Calculated properties

According to r2SCAN, Cr$_3$InMn$_2$Se$_8$ [R$\bar{3}$m] has a shear modulus G of 27.8 GPa, a Young's modulus (Y) of 73.7 GPa, a Poisson's ratio σ of 0.33, a density of 5.32 g/cm³, a modulus of hydrostatic compression of 70.1 GPa and a universal anisotropy index A^U of 0.47. According to r2SCAN, Pt$_2$Ca$_3$Sr [Pmc2$_1$] has a reflectivity (450 nm) of 31 %, a reflectivity (550 nm) of 60 %, a reflectivity (633 nm) of 65 % and a reflectivity (650 nm) of 65 %. At the r2SCAN level, SrAu2 [Imma] shows an average atomic basin volume of strontium from Bader analysis of 18.8 Å3 and an average atomic basin volume of gold from Bader analysis of 27.7 Å3. According to r2SCAN, PuUCa$_2$P$_4$ [P2/m] has an atomic volume of 24.1 A^3/atom.